Calculated properties

With evGW0@r2SCAN, we obtain for trigonal Zr2SnS2Se4 [P3m1] a computed smallest direct gap of 1.948 eV.

With DFT-HSE06, we obtain for hexagonal La2LuScO6 [P-6m2] a computed smallest direct gap of 2.992 eV.